{"compound": "Pb2Si3C3Sn2", "space_group": "P3m1", "method": "LDA", "remark": "doubtful: it includes the strain energy of another functional's geometry", "E_f [eV per atom]": 0.4}
{"compound": "ordered Cs2Sn0.5Ge0.5Cl6", "space_group": "R-3m", "method": "PET-OMat-S (machine-learned potential)", "E_f [eV per atom]": -1.7}
{"compound": "ScTaV2Re2", "space_group": "Imm2", "method": "optB88-vdW", "E_f [eV per atom]": -0.3}
{"compound": "InBPAs", "space_group": "Pmm2", "method": "GGA-PBE", "E_f [eV per atom]": 0.1}
{"compound": "ordered Sn0.5Ge0.25Si0.25", "space_group": "C2/m", "method": "GGA-PBE", "E_f [eV per atom]": 0.1}
{"compound": "YAlO3", "space_group": "I4/mcm", "measured": "YAlO3 (perovskite, Pnma): formation enthalpy -1813.4 kJ/mol (298 K)", "method": "LDA", "E_f [eV per atom]": -3.7}
{"compound": "HfTa2NbN4", "space_group": "P3m1", "system": "P3m1 order with 10% unlike pairs", "method": "GGA-PBE", "E_f [eV per atom]": -1.3}
{"compound": "WTaCSi", "space_group": "R3m", "method": "r²SCAN+rVV10", "remark": "doubtful: it includes the strain energy of another functional's geometry", "E_f [eV per atom]": -0.1}
{"compound": "ordered WS1.5Se0.5", "space_group": "P3m1", "method": "SCAN", "remark": "doubtful: it includes the strain energy of another functional's geometry", "E_f [eV per atom]": -0.8}
{"compound": "K2TiWO6", "space_group": "P4/mmm", "method": "GGA-PBEsol", "E_f [eV per atom]": -2.4}
{"compound": "Ge2Ta2O7", "space_group": "Fd-3m", "method": "GGA-PBEsol", "remark": "doubtful: it includes the strain energy of another functional's geometry", "E_f [eV per atom]": -2.3}
{"compound": "GeSiCSn", "space_group": "Pmm2", "method": "GGA-PBEsol", "E_f [eV per atom]": 0.4}
{"compound": "ordered Hf1.5Zr0.5N", "space_group": "Imma", "method": "SevenNet-l3i5 (machine-learned potential)", "E_f [eV per atom]": -1.3}
{"compound": "NaCuHgTe2", "space_group": "P-4m2", "method": "GGA-PBEsol", "E_f [eV per atom]": -0.2}
{"compound": "ordered SrHf0.5Zr0.5O3", "space_group": "P4/mmm", "method": "r²SCAN", "E_f [eV per atom]": -3.6}
{"compound": "ordered In0.5Al0.5BN2", "space_group": "P-4m2", "method": "MACE-MPA-0 (machine-learned potential)", "E_f [eV per atom]": -0.5}
{"compound": "NiAs-type manganese antimonide", "space_group": "P6_3/mmc", "system": "ferromagnetic", "measured": "MnSb (hexagonal, P63/mmc): formation enthalpy -27.2 kJ/mol, or -0.141 eV/atom (298 K)", "method": "MS2", "remark": "doubtful: it includes the strain energy of another functional's geometry", "E_f [eV per atom]": -0.1}
{"compound": "Na2AgSn", "space_group": "P63/mmc", "method": "MACE-MPA-0 (machine-learned potential)", "E_f [eV per atom]": -0.2}
{"compound": "SnSi2C3", "space_group": "P3m1", "method": "r²SCAN+D3(BJ)", "E_f [eV per atom]": 0.1}
{"compound": "AuCuSn2", "space_group": "R3", "method": "PET-OMAD-S (machine-learned potential)", "E_f [eV per atom]": -0.1}
{"compound": "Ta2Ru3Co3", "space_group": "Pmmm", "method": "LDA", "remark": "doubtful: it includes the strain energy of another functional's geometry", "E_f [eV per atom]": -0.2}
{"compound": "Mn3Co3GaSi", "space_group": "P4mm", "method": "optB86b-vdW", "E_f [eV per atom]": -0.2}
{"compound": "Ru8GeSi7", "space_group": "Cm", "method": "GGA-PBEsol", "E_f [eV per atom]": -0.6}
{"compound": "NaSb2NbO6", "space_group": "P4mm", "method": "SevenNet-0+D3(BJ) (machine-learned potential)", "E_f [eV per atom]": -1.7}
{"compound": "In2TeO3", "space_group": "Pma2", "method": "rev-vdW-DF2", "E_f [eV per atom]": -1.0}
{"compound": "LaCuOTe (lanthanum copper oxytelluride)", "space_group": "P4/nmm", "method": "r²SCAN", "E_f [eV per atom]": -2.1}
{"compound": "Pb6C5Ge", "space_group": "P3m1", "method": "rVV10", "E_f [eV per atom]": 1.3}
{"compound": "TiPtSe4", "space_group": "P2/m", "method": "LDA", "remark": "doubtful: it includes the strain energy of another functional's geometry", "E_f [eV per atom]": -0.6}
{"compound": "SiC (silicon carbide)", "space_group": "I-4m2", "measured": "SiC (phase not stated): formation enthalpy -15 kcal/mol, or -0.325 eV/atom (298 K)", "method": "GGA-PBEsol", "E_f [eV per atom]": 0.4}
{"compound": "AlN (aluminum nitride)", "space_group": "F-43m", "measured": "AlN (hexagonal, P63mc): formation enthalpy -318 kJ/mol (298 K)", "method": "revPBE+D3(BJ)", "remark": "doubtful: it includes the strain energy of another functional's geometry", "E_f [eV per atom]": -1.5}
{"compound": "Ga3Se2S", "space_group": "Cm", "method": "PBE+D3(BJ)", "E_f [eV per atom]": -0.6}
{"compound": "Rb4TiPtF12", "space_group": "P-3m1", "method": "GGA-PBEsol", "E_f [eV per atom]": -2.7}